r²SCAN+U gives CaMg14NiO16 in Pmmm a formation energy per atom of -2.92 eV/atom.
r2SCAN meta-GGA gives AlVO₃ in R3̄, no. 148 a formation energy per atom of -2.95 eV/atom.
r²SCAN+rVV10 gives Ni₄GaGe₃ in Pmc2₁, no. 26 a formation energy per atom of -0.30 eV/atom.
r²SCAN+rVV10 gives Lu₃InS₆ in Cmc2₁, no. 36 a formation energy per atom of -1.91 eV/atom.
In experiments on ZnGeP2 (I-42d), the formation enthalpy is -96.7 kJ/mol, or -0.251 eV/atom. r²SCAN+rVV10 gives chalcopyrite ZnGeP2 in I-42d a formation energy per atom of -0.28 eV/atom.
r²SCAN+U gives W₁₇O₄₇ in P2/m, no. 10 a formation energy per atom of -2.18 eV/atom.
r2SCAN meta-GGA gives Ti₂Sn₃ in Cmce, no. 64 a formation energy per atom of -0.30 eV/atom.
HSE06 hybrid DFT predicts that ordered Ga₀.₁₂₅Al₀.₈₇₅N in Cm, no. 8 has a formation energy per atom of -1.39 eV/atom.